Computed values

| compound | symmetry | system | functional | remark | result |
|---|---|---|---|---|---|
| Cu2O | Pn-3m | Sb on Cu's site | DFT-r2SCAN | the spin is unsure | local moment on the Sb atom (charge 0, in its PAW sphere) 0.34 μB; local moment on the Sb atom (charge -1, in its PAW sphere) 0.10 μB |
| sphalerite TeZn | - | Sb_Zn | r2SCAN+rVV10 | - | local moment on the Sb atom (charge 0, in its PAW sphere) 0.29 μB; local moment on the Sb atom (charge -2, in its PAW sphere) 0.27 μB |